{"compound": "CoNiZrTiO6", "space_group": "R3", "method": "DFT-LDA", "remark": "doubtful: it includes the strain energy of another functional's geometry", "energy of mixing from CoNiTi2O6 and CoNiZr2O6 in the R3 structure [meV/atom]": -0.819}